{"compound": "rock-salt SrO", "space_group": "Fm-3m", "system": "(110) surface, 9.0 Å film", "method": "HSE06@PBE", "CBM depth below vacuum [eV]": 1.26, "experimental value": "SrO (Fm-3m): electron affinity = 1 eV"}
{"compound": "(11-20)-oriented trigonal ordered Si0.5Ge0.5 surface", "space_group": "P3m1, no. 156", "system": "4.0 Å film with H-terminated surfaces", "method": "HSE06@PBE", "CBM depth below vacuum [eV]": 2.69}
{"compound": "(11-20)-oriented trigonal MgZn2S2Se surface", "space_group": "P3m1, no. 156", "system": "thickness t = 7.9 Å", "method": "PBE", "CBM depth below vacuum [eV]": 3.64}
{"compound": "monoclinic Bi3SbTe6", "space_group": "Cm, no. 8", "system": "2D form, 1-layer slab", "method": "PBE+D3(BJ)", "CBM depth below vacuum [eV]": 4.31}
{"compound": "NaBiCl4", "space_group": "C2/m", "system": "sheet, 1 layer", "method": "LDA", "CBM depth below vacuum [eV]": 5.08}
{"compound": "(11-20)-oriented rhombohedral ordered Cd0.5Zn0.5Te surface", "space_group": "R3m, no. 160", "system": "thickness t = 6.6 Å", "method": "HSE06@PBE", "CBM depth below vacuum [eV]": 3.42}
{"compound": "(11-20)-oriented rhombohedral ordered InP0.4As0.6 surface", "space_group": "R3m, no. 160", "system": "thickness t = 4.3 Å", "method": "PBE", "CBM depth below vacuum [eV]": 3.57}
{"compound": "(010)-oriented orthorhombic BaCl2 surface", "system": "thickness t = 9.4 Å", "method": "rVV10", "CBM depth below vacuum [eV]": 2.11}
{"compound": "InN", "system": "thin film exposing the (110) face, thickness ≈ 11 Å, B substituted for the outermost In", "method": "MS2", "CBM depth below vacuum [eV]": 5.84}
{"compound": "(11-20)-oriented rhombohedral Ga3Al2NP4 surface", "space_group": "R3m, no. 160", "system": "thickness t = 5.6 Å", "method": "PBEsol", "CBM depth below vacuum [eV]": 4.92}
{"compound": "(010)-oriented orthorhombic AlH3 surface", "space_group": "Pnnm, no. 58", "system": "thickness t = 3.7 Å", "method": "PBEsol", "CBM depth below vacuum [eV]": 3.04}
{"compound": "LiAlF4", "system": "thin film exposing the (110) face, thickness ≈ 9 Å, H substituted for the outermost F", "method": "PBEsol", "CBM depth below vacuum [eV]": 2.01}
{"compound": "hexagonal ordered GaTe0.5Se0.5", "space_group": "P63mc, no. 186", "system": "2D form, thickness of 3 layers", "method": "r²SCAN+D3(BJ)", "remark": "doubtful", "CBM depth below vacuum [eV]": 4.70}
{"compound": "monoclinic BiSb3Se2Te4", "space_group": "Cm, no. 8", "system": "2D form, 1-layer slab", "method": "HSE06", "CBM depth below vacuum [eV]": 4.19}
{"compound": "WTe2", "system": "2D form", "method": "PBEsol", "CBM depth below vacuum [eV]": 3.55}
{"compound": "(10-10)-oriented trigonal Mg3Zn2CdO6 surface", "space_group": "P31m, no. 157", "system": "thickness t = 5.0 Å", "method": "r2SCAN", "CBM depth below vacuum [eV]": 3.56}
{"compound": "(010)-oriented monoclinic HfO2 surface", "space_group": "P21/c, no. 14", "system": "thickness t = 5.2 Å", "method": "PBE", "CBM depth below vacuum [eV]": 1.99, "experimental value": "HfO2 (phase not stated): electron affinity = 2.7 eV"}
{"compound": "rhombohedral MoSeTe", "space_group": "R3m, no. 160", "system": "2D form, 1-layer slab", "method": "PBE+D3(BJ)", "remark": "doubtful", "CBM depth below vacuum [eV]": 4.11}
{"compound": "(100)-oriented tetragonal ordered GaP0.5As0.5 surface", "space_group": "P-4m2, no. 115", "system": "thickness t = 13.7 Å", "method": "PBEsol", "CBM depth below vacuum [eV]": 4.34}
{"compound": "Hf2Zr3S10", "system": "Se substituting for S (site 2 of 5) in a sheet, 1 in 20", "method": "revPBE", "CBM depth below vacuum [eV]": 5.05}
{"compound": "1T-HfS2", "space_group": "P-3m1, no. 164", "system": "2D form, thickness of 4 layers", "method": "SCAN", "CBM depth below vacuum [eV]": 5.26}
{"compound": "(100)-oriented tetragonal CsScF4 surface", "space_group": "I-4m2, no. 119", "system": "thickness t = 8.1 Å", "method": "optB88-vdW", "CBM depth below vacuum [eV]": 1.98}
{"compound": "(11-20)-oriented rhombohedral ordered In0.5Al0.5As0.5Sb0.5 surface", "space_group": "R3m, no. 160", "system": "thickness t = 4.3 Å", "method": "optB88-vdW", "CBM depth below vacuum [eV]": 3.76}
{"compound": "(10-10)-oriented wurtzite HgTe surface", "system": "thickness t = 4.0 Å", "method": "PBE", "CBM depth below vacuum [eV]": 4.17, "experimental value": "HgTe (F-43m): electron affinity = 5.5 eV"}
{"compound": "(100)-oriented orthorhombic ordered In0.6Ga0.4P0.2As0.8 surface", "space_group": "Imm2, no. 44", "system": "thickness t = 6.3 Å", "method": "LDA", "CBM depth below vacuum [eV]": 4.70}
{"compound": "(100)-oriented tetragonal YScN2 surface", "space_group": "P4/nmm, no. 129", "system": "thickness t = 8.4 Å", "method": "HSE06", "CBM depth below vacuum [eV]": 2.46}
{"compound": "(11-20)-oriented wurtzite GaAs surface", "system": "thickness t = 6.1 Å", "method": "HSE06@PBE", "CBM depth below vacuum [eV]": 4.20, "experimental value": "GaAs (F-43m): electron affinity = 4.07 eV (p-type)"}
{"compound": "(100)-oriented orthorhombic GeHfO4 surface", "space_group": "Cmmm, no. 65", "system": "thickness t = 13.1 Å", "method": "HSE06@PBE", "CBM depth below vacuum [eV]": 6.34}
{"compound": "Mg2ZnO3", "space_group": "Immm", "system": "(001) surface, 13.6 Å film", "method": "HSE06", "CBM depth below vacuum [eV]": 2.62}
{"compound": "PdSe2", "space_group": "Pa-3", "system": "(001) surface, 6.3 Å film", "method": "r2SCAN", "CBM depth below vacuum [eV]": 5.22, "experimental value": "PdSe2 (Pbca): electron affinity = 4.35 eV (nanostructure, 10.5 nm thick nanosheet)"}
{"compound": "(010)-oriented orthorhombic ordered Mg0.5Zn0.5O surface", "space_group": "Pmc21, no. 26", "system": "thickness t = 5.6 Å", "method": "optB88-vdW", "CBM depth below vacuum [eV]": 3.08}
{"compound": "Ga2SeS", "space_group": "P3m1", "system": "sheet, 1 layer", "method": "LDA", "remark": "doubtful", "CBM depth below vacuum [eV]": 4.05}